DFT results

At the r2SCAN+rVV10 level, InScS$_{2}$ in P6$_{3}$/mmc (under biaxial strain of -1.5% in the (0001) plane) shows an energy relative to the unstrained cell of 3.890 meV/atom and a mean in-plane stress, positive in tension of -1.782 GPa.

According to r2SCAN meta-GGA, V3PtN in Pm-3m has a density of states within about 0.2 eV of the Fermi level of 0.882 states/eV per atom, a shear modulus (Hill average) of 117.0 GPa, a Young's modulus (Hill average) of 306.5 GPa, an elastic constant C11 of 438.7 GPa, an elastic constant C12 of 183.0 GPa and an elastic constant C44 of 110.3 GPa.

According to HSE06+D3(BJ), ordered Si$_{0.25}$Ge$_{0.75}$S$_{2}$ in I$\bar{4}$2m has a shear modulus (Hill average) of 21.99 GPa, a Young's modulus (Hill average) of 55.12 GPa, a highest zone-centre vibration of the computed cell of 599.9 cm⁻¹, an energy of mixing from GeS2 and SiS2 in the P42/nmc structure of -0.450 meV/atom and a Poisson's ratio (Hill average) of 0.253.

At the r2SCAN meta-GGA level, RhPd$_{3}$ in Pm$\bar{3}$m shows a lowest optical phonon at the zone centre (negative if imaginary) of 157.7 cm⁻¹, an electron-phonon coupling constant λ of 0.375 and an electrons' mean free path at 300 K of 6.659 nm.